First-principles data

Within rev-vdW-DF2, solid Fe(C11H11ClSi) (C11H11ClSi has SMILES C[Si](Cl)(c1ccc[cH-]1)c1ccc[cH-]1) (molecular crystal, space group Cc, 2 formula units per primitive cell) (remark: this method missed its lab check on differences between like compounds) is found to have a zero-point energy contribution to the sublimation enthalpy of -2.3 kJ/mol. solid Pt(C9H12F6NO2)2 (C9H12F6NO2 has SMILES COCCN=C(C)CC([O-])(C(F)(F)F)C(F)(F)F) (molecular crystal, space group P-1, 1 formula unit per primitive cell, hypothetical packing copied from the Pd analogue) was studied in rev-vdW-DF2 (remark: this method missed its lab check on differences between like compounds), where its zero-point energy contribution to the sublimation enthalpy equals -5.6 kJ/mol. solid Pd(C9H5F5NO)2 (C9H5F5NO has SMILES [O-]C(=Cc1ccccn1)C(F)(F)C(F)(F)F) (molecular crystal, space group P21/c, 2 formula units per primitive cell) was studied in rev-vdW-DF2 (remark: this method missed its lab check on differences between like compounds), where its zero-point energy contribution to the sublimation enthalpy equals -3.0 kJ/mol. Within rev-vdW-DF2, solid Hf(C8H16NO)4 (C8H16NO has SMILES CC(C)N=C([O-])C(C)(C)C) (molecular crystal, space group Cc, 2 formula units per primitive cell, hypothetical packing copied from the Zr analogue) (remark: this method missed its lab check on differences between like compounds) is found to have a zero-point energy contribution to the sublimation enthalpy of -3.0 kJ/mol.